{"formula": "Cd6S4SeTe", "sg": "P3m1, No. 156", "xc": "PET-MAD-S 1.6 (machine-learned potential)", "lowest Γ-point phonon frequency excluding acoustic modes (imaginary reported as negative) [cm-1]": 21.43}